DFT results

* Sc5Si2Sb (No. 69), Ta-for-Sc substitution (TaSc) (4-fold site), sublattice concentration 1/20: optB88-vdW (remark: doubtful: it includes the strain energy of another functional's geometry) substitution energy E_sub 0.8 eV
* Al4Cr (100) (No. 87), 9.7 Å thin film: DFT-PBEsol electronic DOS in a window of about ±0.2 eV centered on the Fermi energy 0.561 states/eV per atom, DOS spin polarization near E_F -10.43 %, largest local magnetic moment (spin contribution) 2.093 Bohr magnetons
* Rh3NiZn4 (P4/mmm), Mn substituting for Ni, 1 in 4: DFT-r2SCAN substitution energy E_sub 0.1 eV
* Au3Sb2 (11-20) (No. 164), 9.9 Å thin film: DFT-r2SCAN (remark: doubtful: it includes the strain energy of another functional's geometry) surface energy σ 0.5 J m⁻²
* Pt3Pd (P63/mmc): EAM (force field) Hill-averaged shear modulus G_H 61.18 GPa, polycrystalline Young's modulus (Hill) 170.6 GPa, C11 389.5 GPa, C12 247.7 GPa, C13 199.7 GPa, C33 356.5 GPa
* β-polonium (10-10), 8.2 Å thin film: DFT-HSE06 calculated E_gap 0.0 eV; vs lab value: bulk Po (β, simple rhombohedral, R-3m): band gap 0 eV (metallic, no gap)
* TiAuAl (P63/mmc), (11-20) surface, 8.8 Å film: DFT-r2SCAN surface energy σ 1.7 J m⁻²
* CoSn8 (P-62m), (10-10) surface, 20.8 Å film: DFT-r2SCAN mean nearest-neighbour (NN) spacing 2.826 Å, z_max − z_min of the slab's atomic positions 18.73 Å, shortest interatomic distance d_min 2.685 Å
* Nb2Si3C5 (P3m1), neutral C vacancy (site 1 of 5), 40-atom cell: DFT-r2SCAN electronic DOS in a window of about ±0.4 eV centered on the Fermi energy 0.305 states/eV per atom
* bismuth sulphide (0001) (No. 167), 6.2 Å thin film: DFT-HSE06 calculated smallest direct gap 1.709 eV; vs lab value: Bi2S3 (Pnma): smallest direct gap 1.7 eV (electrodeposited film)
* ZnAl2SnO6 (R3), neutral Al vacancy (site 1 of 2), 40-atom cell, from the pure elements: r²SCAN+D3(BJ)-ATM defect formation enthalpy ΔH_f 12.4 eV
* Cd3S2Te (P63mc), (10-10) surface, 3.7 Å film: HISS electron affinity 3.3 eV
* Ga2Mg2S2Se3 (No. 164): TM calculated smallest direct gap 1.052 eV
* NiAs-type aluminium arsenide, Ge-for-Al substitution (GeAl), sublattice concentration 1/24: AM05 (remark: doubtful: it includes the strain energy of another functional's geometry) substitution energy E_sub 0.9 eV
* Sn2NbS6 (No. 162), 2D slab, layer count 2: DFT-r2SCAN electronic DOS in a window of about ±0.2 eV centered on the Fermi energy 0.197 states/eV per atom
* AlSr2GeP (010) (No. 11), 8.5 Å thin film: HISS ionization potential (IP) 3.1 eV
* Li4Rb4SeSTe2 (No. 107): DFT (LDA) aggregate shear-wave velocity V_S 2.007 km s⁻¹, Debye temperature (elastic) 222.4 K
* silver astatide (110) (No. 216), 14.1 Å thin film: WC (remark: doubtful: the cells may differ in a second way, such as a distortion that only some of them made, so their differences needn't come from the stated change) electron affinity 4.6 eV
* NiLa2S (001) (No. 63), 8.2 Å thin film: DFT-HSE06 calculated E_gap 0.0 eV
* rubidium hexafluororuthenate(V) (No. 166), (11-20) face, 3.9 Å thin film: DFT-HSE06 largest local magnetic moment (spin contribution) 1.897 Bohr magnetons
* Nb3TaC2 (100) (No. 31), 6.1 Å thin film: DFT-r2SCAN electronic DOS in a window of about ±0.2 eV centered on the Fermi energy 0.712 states/eV per atom
* SbP5 (001) (No. 11), 10.8 Å thin film: PBEsol+D3(BJ) ionization potential (IP) 4.7 eV
* WRuO5 (100) (No. 51), 9.6 Å thin film: DFT-PBEsol electronic DOS in a window of about ±0.2 eV centered on the Fermi energy 0.405 states/eV per atom
* AuAgB2O4 (No. 5): rev-vdW-DF2 hole effective mass (harmonic mean over directions) 1.781 m0, Γ-point frequency of the computational cell's topmost phonon branch 1244 1/cm
* KGeNO (100) (No. 29), 8.6 Å thin film: DFT-HSE06 ionization potential (IP) 5.4 eV
* AlSrBa2O (No. 123): DFT-r2SCAN volume 31 A^3/atom
* ZnY6Te2 (No. 189): DFT-PBEsol electronic DOS in a window of about ±0.4 eV centered on the Fermi energy 1.221 states/eV per atom
* Sn2Pt3 (No. 63): DFT-r2SCAN a 3.841 Å, b-axis lattice constant 12.58 Å, c 7.825 Å
* PtPd4Cu4 (I4/mmm), (110) surface, 11.4 Å film: DFT-PBEsol surface energy σ 1.8 J m⁻²
* Pt5Ir4 (No. 139), neutral vacancy on the Pt sublattice (VPt) (next to 6 Ir and 6 Pt), Ir-rich environment, 27 atoms per supercell: MS0 (remark: doubtful: it includes the strain energy of another functional's geometry) defect formation enthalpy ΔH_f 1.5 eV
* BiSc2La2Sb (100) (No. 107), 4.5 Å thin film: DFT-PBEsol WF 3.2 eV
* antiferrodistortive strontium titanium trioxide, Mo-for-Sr substitution (MoSr), sublattice concentration 1/8: DFT-HSE06 (remark: doubtful: differences from other cells or methods may come from unequal k-meshes, smearings or other settings) largest local magnetic moment (spin contribution) 2.102 Bohr magnetons